Calculated properties

Ta5Ru6Ni intermetallic [Immm, #71], (001)-oriented surface, 19.1-Å-thick slab; r²SCAN; surface energy per unit area: 2.71 J/m²
VCo2Ga intermetallic [Fm-3m, #225]; GGA-PBEsol; mean density of states in a window of roughly ±0.4 eV centred on EF: 0.710 states/eV per atom; DOS spin polarization near EF: 44.22 %; largest on-site spin moment: 0.913 Bohr magnetons
La2IrAg intermetallic [R-3m, #166], (10-10)-oriented surface, 12.1-Å-thick slab; r²SCAN (remark: doubtful: the cells may differ in a second way, such as a distortion that only some of them made, so their differences needn't come from the stated change); surface energy per unit area: 0.90 J/m²
niobium(IV) selenide [P63/mmc, #194], Nb-site Ir (site 2 of 2), 1 in every 12 substituted; r2SCAN+D3(BJ)-ATM; mean density of states in a window of roughly ±0.4 eV centred on EF: 0.585 states/eV per atom
Ba4GeP [Fddd, #70], neutral P vacancy, calculated in a cell of 24 atoms; r²SCAN; mean density of states in a window of roughly ±0.4 eV centred on EF: 0.623 states/eV per atom
MgHfZrAg intermetallic [P4mm, #99], (110)-oriented surface, 8.9-Å-thick slab; LDA; mean density of states in a window of roughly ±0.2 eV centred on EF: 0.932 states/eV per atom
SrCu2As2 [P4/nmm], (100) surface, 10.6 Å film; HSE12s; mean density of states in a window of roughly ±0.2 eV centred on EF: 0.274 states/eV per atom
Zr4NiCu intermetallic [P4/mcc, #124], neutral Cu antisite on the Zr site, calculated in a cell of 24 atoms; LDA; mean density of states in a window of roughly ±0.4 eV centred on EF: 1.160 states/eV per atom
Sc6N5 [C2/m], neutral N vacancy (site 2 of 3), 33-atom cell; GGA-PBEsol; mean density of states in a window of roughly ±0.4 eV centred on EF: 0.301 states/eV per atom
α-dimagnesium tricarbide(100) surface, 7.9-Å-thick slab; HSE12s; electron affinity χ: 3.60 eV
Fe3Pt2Ni5 intermetallic [P4/mmm, #123], (110)-oriented surface, 5.5-Å-thick slab; GGA-PBEsol; surface energy per unit area: 2.48 J/m²
Zr2Hf3S6Se4 [P3m1, #156], Zr-site Sc (next to 6 S), 1 in every 6 substituted; HSE06+D3(BJ) (remark: doubtful: it includes the strain energy of another functional's geometry); substitution energy E_sub: 0.71 eV
barium digermanide [P6/mmm, #191]; r²SCAN; computed electronic band gap: 0.00 eV [measured: BaGe2 (orthorhombic, Pnma): band gap = 1.0 eV]
Cu2SiSe3 [Imm2], Sb substituting for Se (next to 3 Cu and 1 Si), 1 in 15; GGA-PBEsol; mean density of states in a window of roughly ±0.4 eV centred on EF: 0.218 states/eV per atom
V2WTa2C5 (vanadium tungsten tantalum carbide) [R3m, #160], neutral vanadium vacancy (site 2 of 2), supercell size: 40 atoms, reference: pure elements; GGA-PBEsol (remark: doubtful: the cells may differ in a second way, such as a distortion that only some of them made, so their differences needn't come from the stated change); formation energy E_f: 4.70 eV
Zr4S5SeTe2 [Pm, #6]; rVV10; bulk elastic modulus: 29 GPa
Sn2GeS2Se4, Sn-site Bi in a sheet, Bi doping level: 25%; LDA; computed E_gap (HOMO-LUMO): 0.000 eV
Nb3Cu [P4/nmm]; HSE; mean density of states in a window of roughly ±0.4 eV centred on EF: 0.690 states/eV per atom
zinc-blende ZnSe [F-43m], Si substituting for Se, 1 in 16; MACE-MPA-0+D3(BJ) (machine-learned potential); substitution energy E_sub: 3.24 eV
Si2GeSn(010) surface [Fmm2, #42], d_slab = 19.4 Å, hydrogen termination; EV93; ionisation energy: 3.99 eV
V2Ti2GeSi [P4mm, #99], vanadium-site Mo, 1 in every 8 substituted; rev-vdW-DF2 (remark: doubtful: it includes the strain energy of another functional's geometry); substitution energy E_sub: 0.27 eV
Pt3Ge2 (platinum germanide) [Amm2, #38]; r²SCAN; cell length a: 7.568 angstrom; b-axis lattice constant: 10.52 angstrom; lattice parameter c: 12.22 angstrom
NbRh5 intermetallic [Cmmm, #65], (100)-oriented surface, 5.7-Å-thick slab; v2-sregTM; mean density of states in a window of roughly ±0.2 eV centred on EF: 1.492 states/eV per atom
Ti4CrN5 (titanium chromium nitride) [I4/mmm, #139], (001)-oriented surface, 10.4-Å-thick slab; GGA-PBEsol (remark: not the ground state); net magnetic moment μ: 0.19 μ_B/atom